First-principles data

platinum monoboride (PtB) in I4/mmm, (100) surface plane, 3.8-Å-thick slab / DFT-PBEsol / work function 5.2 eV
dibarium silicide (Ba2Si) in Pnma / vdW-DF3-opt1 / volume 37 Å³ per atom
WYN3(001) surface in Cmcm, 12.0-Å-thick slab / DFT-HSE06 / computed band gap 2.4 eV
CrB-type manganese monoboride(100) surface, 8.7-Å-thick slab / DFT-PBEsol / surface energy 3.9 J/m²
Pd2CoTi3(101) surface in P4/mmm, 10.8-Å-thick slab / DFT-r2SCAN (remark: doubtful) / density of states within about 0.2 eV of the Fermi level 0.786 states/eV per atom / spin polarisation near the Fermi level -0.08 % / largest spin moment on one atom 1.396 μB
Pd3SrP in C2/m / DFT-PBEsol / density of states within about 0.4 eV of the Fermi level 0.409 states/eV per atom
SnNi2Nb in Fm-3m / DFT-PBEsol / computed band gap 0.0 eV [experiment: band gap = 0 eV (Heusler, a metal, no gap)]
Ca5SrS6(010) surface in C2/m, 18.1-Å-thick slab / r²SCAN+D3(BJ)-ATM / electron affinity 2.4 eV
MnAlSi in I4mm / DFT-HSE06 / mean electron mass 0.94 electron masses
AlFeLa2O6(100) surface in I4/m, 5.4-Å-thick slab / r²SCAN+rVV10 (remark: not the ground state) / electron affinity 3.5 eV
AlGaSc2O6 in R-3 / DFT-r2SCAN / elastic Debye temperature 690.0 K
monoclinic ZnAs2, B substituting for Zn (site 1 of 2), 1 in 16 / BEEF-vdW / computed widest gap near the Fermi level 0.332 eV / computed gap between filled and empty levels 0.000 eV [experiment: undoped ZnAs2 (P21/c): band gap = 0.92 eV]
AuCsTe(001) surface in Pmma, 14.5-Å-thick slab / HSE03+SOC / computed smallest direct gap 1.615 eV
Al10NiCuTi2 in Pm / DFT-PBEsol / mean distance from Cu to its 12 nearest neighbours 2.704 Å / mean distance from Ni to its 12 nearest neighbours 2.690 Å
TaInO3(010) surface in C2/m, 8.3-Å-thick slab / DFT-PBEsol / electron affinity 3.0 eV
In6TeSe2S12 in I4/m / DFT-HSE06 / energy of formation -0.4 eV per atom
VCdNaO4 in Cmcm, Cl_{O} defect (2-fold site), substitution level 1/16 / DFT-r2SCAN / substitution energy 2.4 eV
BaSrPbF6 in Imm2 / AM05 (remark: doubtful: it includes the strain energy of another functional's geometry) / energy of mixing from Ba2PbF6 and Sr2PbF6 in the Immm structure 5.892 meV/atom
ZnMgSiO4 in Pmc21, neutral v_{Mg} defect, 28 atoms/cell / DFT-PBEsol (remark: doubtful) / net spin moment of the cell 0.289 μB / largest spin moment on one atom 0.053 μB
In5Al2PAs6 in Imm2, Sn substituting for In (site 2 of 5), 1 in 10 / DFT-r2SCAN / lattice constant a 4.219 Å / lattice constant b 4.218 Å / lattice constant c 42.01 Å / mean distance from the doped site to its 4 nearest neighbours 2.684 Å / change in volume per atom 1.198 %
YHo2Cs3Se6 in C2/m / PBEsol+SOC (remark: not the ground state) / largest spin moment on one atom 3.604 μB / largest orbital moment on one atom, in size 3.356 μB
CuAuSrGe2(100) surface in I-4m2, 4.3-Å-thick slab / DFT-HSE06 (remark: doubtful: it includes the strain energy of another functional's geometry) / surface energy 0.9 J/m²
Ru2NdP2 in I4/mmm / MS-B86bl (remark: not the ground state) / net moment 0.7 μB per atom
Al4InAs3Sb2(010) surface in Cm, 6.3-Å-thick slab / DFT-HSE06 / computed smallest direct gap 1.031 eV